Computed values

PBEsol run on Ni6GaAs [P4/mmm, No. 123] finished: K_0 = 213 GPa
SCAN+rVV10 run on Ta3In [Cmmm, No. 65] finished: volume per atom = 18.3 Å³/atom
r2SCANh run on SnGeSe4 [C2] finished: volume per atom = 30.2 Å³/atom
HSE06 run on CuIn3P2S2 [P-4m2, No. 115] finished: volume per atom = 23.6 Å³/atom
r2SCAN run on SrAg2SiSSe3 [P1, No. 1] finished: hole effective mass m_h* harmonically averaged over directions = 0.367 m0
BLYP run on CsRbCa2Bi2 [P4mm] finished: calculated minimum vertical band gap = 0.988 eV
BEEF-vdW run on ordered MoS0.5Te1.5 [P-3m1, No. 164], biaxially strained by -1% in the (0001) plane finished: lowest ω_opt(Γ) (< 0 if imaginary) = 12.38 cm-1
PBEsol run on In3Al2P4Sb [R3m], +1.5% biaxial strain in the (0001) plane finished: volume per atom = 25.4 Å³/atom